With r2SCAN, we obtain for a Zn atom (neighbours O at 1.88, 1.88 and 1.90 Å; nearest metal Zn at 2.63 Å; 2.14 Å from the defect) at an O vacancy (charge +2; the missing O was bonded to 2 In and 2 Zn; nearest metals Zn at 2.1 Å, In at 2.2 Å, In at 2.6 Å, Zn at 2.8 Å and Zn at 3.1 Å) in amorphous In-Ga-Zn oxide (In:Ga:Zn = 5:1:6) (remark: not checked against measurements; a learned potential made the glass; without the cell's charged background, about 0.2 eV higher per unit of positive charge; with the core hole its sign may differ) a ΔE_B(Zn 1s, initial state) with respect to the pristine-film Zn average of 1.12 eV and an initial-state ΔBE(Zn 1s) vs. the same atom without the defect of 1.18 eV.

Calculations on the reaction of SiH(SiH₃)F-SiH₃ with H₂O₂/HCl in water (Si-Si bond oxidation, silicon cluster model) (3 explicit H2O added, c(etchant) = 1 mol/L, etchant parts already associated, alternative path other than the lowest, one-step oxidation) with r2SCAN-D4/SMD//B3LYP-D4 (remark: this method missed its lab check) yield a ΔG‡(25 °C, largest rise from reactants or any earlier minimum) of 62.7 kJ mol⁻¹.

Calculations on the recoil ejection of O from the surface of initially bare cubic TaN(100), then modified (added O: 1.3 per nm²) (kick along the outward normal to the O atom, which has 1 O-Ta bond to the surface and is outermost, 0.77 nm² cell at 0 K, one trajectory after a recoil of 9.124 eV) with r2SCAN molecular dynamics yield a potential energy change at 5.49 fs of 3.14 eV, a potential energy change at 12.89 fs of 6.13 eV, a potential energy change at 23.46 fs of 7.48 eV, a potential energy change at 35.08 fs of 8.09 eV and a potential energy change at 51.68 fs of 8.44 eV.

Calculations on near-interface trivalent germanium (two Ge back bonds, one O back bond), SiO₂ on Ge(001) (0.6 Å into the Ge from interface 1, total charge 0, reaction: Ge• + HCl → Ge-Cl + H) with RPBE (remark: one path at one site in one model; an end point may not be fully relaxed; may include a change elsewhere in the stack; not checked against measurements) yield an E(separated products) − E(separated reactants) of 2.54 eV.

With HSE06, we obtain for the (Mnᵢ–Au(Si)) defect complex in silicon (charge 0, spin 2, about Cs symmetry, nucleus: Si with 4 Si at 2.33 to 2.36 Å, 4.83 Å from the atom with the most spin, mean of 2 alike) (remark: sensitive to the k-mesh; the isotropic part lacks core polarization) a ²⁹Si isotropic hyperfine coupling constant of -6.41 MHz and a b(²⁹Si) (A∥ = a + 2b) of -0.50 MHz.

Calculations on Er(Zr) in ordered Hf₀.₅Zr₀.₅O₂ (No. 4) (chemically ordered alloy, growth conditions giving the lowest formation energy, Δμ(Er) = -8.1 eV, Δμ(Zr) = -9.04 eV with respect to elemental Er and Zr) with r2SCAN with HSE06 band edges (remark: the guest's 4f shell is frozen; not checked against measurements) yield a formation energy in the +1 charge state with the Fermi level at the valence band maximum of 0.99 eV, a formation energy in the -1 charge state with the Fermi level at the valence band maximum of 2.48 eV and a defect formation energy with E_F halfway between the VBM and CBM of -0.37 eV.

Calculations on Ta at the Σ3 symmetric tilt boundary with (111) boundary plane and [11̄0] tilt axis in fcc Ir (Γ = 1/0.77 atoms/nm²) with r2SCAN (remark: not checked against measurements) yield an E_seg^FS (substitutional site in bulk Ir → most stable site on either fracture surface, negative = bound) of -0.44 eV.

With r2SCAN on r2SCAN+rVV10 geometries, we obtain for Zr-doped 2H-MoS₂ (P63/mmc) with 2% of Mo sites substituted (3.7×10²⁰ cm⁻³) (bulk layered compound, periodic impurities in the neutral charge state, lattice vectors from r2SCAN+rVV10 before doping, SOC off) (remark: not checked against measurements; its carriers just fill a band of the ordered array, and might be free in a random alloy) a doping-induced valence band edge shift (aligned at the host cores) of 0.083 eV, a spectral weight retained by the valence band edge of 87 %, a Zr contribution to the valence band maximum of 2.5 %, a dopant-induced CB edge shift (host-core reference) of 0.022 eV, a spectral weight retained by the conduction band edge of 97 % and a Zr-projected weight of the conduction-band edge of 0.1 %.

With HSE06 (partly with r2SCAN force constants) + T-matrix and Boltzmann transport, we obtain for Ptᵢ in beta-silicon nitride (neutral defects, 1 × 10²⁰ cm⁻³, directionally averaged) (remark: the same calculation in r2SCAN missed its lab check; may not be converged in the phonon mesh; the change in the bonds probably reaches beyond the atoms calculated; this method makes the pure crystal's conductivity far too high) a κ_ph at T = 200 K of 133 W m⁻¹ K⁻¹, a κ_ph at T = 400 K of 80.8 W m⁻¹ K⁻¹ and a κ_ph at T = 600 K of 56.2 W m⁻¹ K⁻¹.

With ωB97M-V/SMD//B3LYP-D4 with 12 explicit outer waters, we obtain for the formation of the [Ge(C₂O₄)₂(OH)(H₂O)]⁻ anion by H⁺ release from aqueous [Ge(C₂O₄)₂(H₂O)₂] (ligand, in any protonation state: oxalate) (remark: this method missed its lab check; the method's mean absolute error on like measurements is 1.6 log units) a −log K_a at 25 °C of 2.1 and a standard free energy of reaction (ΔG°_r, 25 °C) of 12.2 kJ mol⁻¹.

With r2SCAN+rVV10, we obtain for a Hf monomer on Cu(111) an adatom–Cu bond length (shortest) at the lowest-barrier diffusion transition state of 2.44 angstrom, a height above the topmost atom of the clean surface at the saddle point of the lowest-barrier hop of 1.87 angstrom, a Bader charge in the transition state (TS) of the easiest hop of 1.07 e and a magnitude of the adatom's Hirshfeld spin moment at the transition state of the lowest-barrier hop of 0.63 μ_B.

With BEEF-vdW on rev-vdW-DF2 geometries, we obtain for an ordered monolayer of the amine C12H27N (R-NH2 → RNH2*, R = dodecyl) on uncoated rutile-phase SnO₂(110) (4.66 molecules/nm², 2 per cell) (remark: not checked against measurements; sensitive to the slab's thickness; not every molecule is bonded to the surface) an energy of reaction per attached molecule starting from the unfunctionalised substrate and the gas (negative if downhill) of -1.71 eV.

Calculations on thermal ALD of cobalt films on Co(0001) from CoCl₂, with B₂H₆ as the second reactant (doses: 10 Pa for 2 s then 100 Pa for 10 s, with 5 s purges) with a mean-field microkinetic model on r2SCAN+rVV10//rev-vdW-DF2 (worse than guessing on published processes) (remark: this model missed its lab check; growth may be false or begin too cold, as the functionals may put it too far downhill; saturation is unsure, as dense layers rebuild the surface; unlimited, CVD-like growth from an endless supply of gas; growth counts as unlimited only by its amount, and may be saturated) yield a net Co growth per cycle at 300 °C of 39 atoms/nm² and a net Co growth per cycle at 400 °C of 40 atoms/nm².

With LC-ωPBE-D3(BJ)/SMD//B3LYP-D4, we obtain for the breaking of the Sc-N bond in a cluster model of ScN, Sc(OH)₂(H₂O)-NHSc(OH)₂(H₂O), on reaction with HCl in the aqueous phase (explicit solvation by 3 extra waters, 1 molar etchant in preassociated form, bond from metal to entering group formed first) (remark: this method missed its lab check; the change with temperature is unreliable; the metal has fewer neighbors than in many solids, so may react far more easily than its film; the metal may hold too few waters; ωB97M-V's barriers on metals are below measured ones; forms with a further bridge, which can be much lower, were left out) a log10(k_Eyring/s⁻¹) per bond at 80 °C with 1 mol/L pre-associated etchant of 2.7.

With r2SCAN+rVV10, we obtain for the W(110) surface carrying 14.2 adsorbed nitrogen atoms per nm², with no termination before adsorption (periodic surface cell, 0.85 nm² in area) (remark: a rebuilt layer, which a real surface needn't reach) an average Bader partial charge on added N with 4-fold W coordination and at least one bonded W more than 0.6 Å above it of -1.40 e and an average bond distance r(N–W) for added N located more than 0.6 Å below the topmost of its 4 bonded W of 2.096 angstrom.

With r2SCAN, we obtain for the 11 O atoms (those within 4 Å of the defect) at an O vacancy holding one H (charge -1; as H on metal; the missing O was bonded to 2 Ga and 1 Zn; nearest metals Ga at 1.7 Å, Zn at 1.9 Å, Ga at 2.5 Å, Zn at 3.2 Å and Ga at 3.3 Å) in amorphous In-Ga-Zn oxide (In:Ga:Zn = 1:3:6) (remark: not checked against measurements; a learned potential made the glass; it may ionize in a larger cell; metals trap two of the electrons, and in HSE06 such forms are almost never as stable as charge +1; without the cell's charged background, about 0.2 eV higher per unit of positive charge) a mean initial-state ΔE_B(O 1s) relative to the same atoms with no defect of -0.17 eV.

Calculations on an isolated Cu adatom on Au(111) under 3% biaxial tensile strain with r2SCAN+rVV10 (remark: not checked against measurements) yield a lowest-barrier direction's hop activation energy of 0.108 eV and an exchange-mechanism migration barrier of the adatom at the surface of 0.460 eV.

With HSE06, we obtain for an N atom (bonded to 2 Si at 1.71 to 1.72 Å and 1 Ga at 1.94 Å; 2.6 Å from the defect's centre; 1.1 Å into the amorphous Si3N4 from the interface at the Ga face (0001) of GaN) at an N dangling bond (backed by two Si and one Ga) (charge +1; 1.2 Å into the amorphous Si3N4 from the interface at the Ga face (0001) of GaN) in a stack of Si3N4 on the polar faces of GaN (remark: one small model of the interface; its carriers may lie in a trap of the stack's own) a q_N (IAO, ground state) of -0.99 e.

Calculations on Ge(100)-(2×1) surface with every dimer terminated by one H per atom, loaded with 0.8 HF/nm² (periodic surface cell, 1.28 nm² in area) with r2SCAN+rVV10 (remark: a rebuilt layer, which a real surface needn't reach) yield an average Bader charge on added F atoms coordinated to 1 Ge of -0.73 e and a mean F-Ge bond length for added F bonded to 1 Ge of 1.762 angstrom.

Calculations on an O atom (bonded to 2 Ga and 1 Zn; 2.84 Å from the defect) at an O vacancy (charge +2; the missing O was bonded to 2 Ga and 1 Zn; nearest metals Zn at 2.2 Å, Ga at 2.4 Å, Ga at 2.9 Å, Zn at 3.3 Å and Ga at 3.3 Å) in a-GaZnO (Ga:Zn = 5:1) with LAK on r2SCAN geometries (remark: such values missed their lab check; a learned potential made the glass; includes a lasting rearrangement of the glass) yield a NQCC C_Q for ¹⁷O of 5.90 MHz.

With PBEsol with a finer k-mesh on r2SCAN+rVV10 geometries, we obtain for (0001)-oriented wurtzite AlN between shorted (111)-oriented platinum electrodes (8 cation planes thick, fcc Pt strained to fit the film, abrupt single-domain model, with 1/3 N added for each outermost cation at its top interface, at the top electrode) (remark: the same calculation in r2SCAN+rVV10 missed its lab check; an electrode reconstructed; includes any change in the interface's bonding) a change in electron Schottky barrier height on polarization reversal (P away from minus toward the electrode) of -0.42 eV.

Calculations on the loss of Cl from Al(CH₃CH(CH₂)CH₃)Cl* forming Al(CH₃CH(CH₂)CH₃)* and Cl* over NiAl(100) (Al-terminated) with r2SCAN+rVV10//rev-vdW-DF2 (remark: the same calculation in rev-vdW-DF2 missed its lab check) yield an intrinsic activation energy of the surface step, from the adsorbed reactant of 0.16 eV.

With rev-vdW-DF2, we obtain for SiH adsorbed on the Co/Si-terminated CoSi₂(110) surface a net Bader charge of the adsorbate of 0.11 e, an adsorption-induced work function shift Δφ for a surface area of 1.21 nm² per adsorbate of -0.14 eV and a highest unscaled harmonic adsorbate frequency ω_max of 2097 cm^-1.

With LAK on r2SCAN geometries, we obtain for an O atom (neighbours Ga at 1.93 Å (which has 4 O), Ga at 2.01 Å (4 O), Zn at 2.10 Å (4 O), Zn at 2.12 Å (4 O); 2.54 Å from the defect) at an O vacancy (charge +2; the missing O was bonded to 2 Ga and 1 Zn; nearest metals Ga at 2.0 Å, Ga at 2.4 Å, Zn at 2.9 Å, Ga at 3.0 Å and Zn at 3.7 Å) in a-GaZnO (Ga:Zn = 2:1) (remark: such values missed their lab check; a learned potential made the glass; includes a lasting rearrangement of the glass) a NQCC C_Q for ¹⁷O of 2.37 MHz and an asymmetry parameter η of the electric field gradient tensor of 0.49.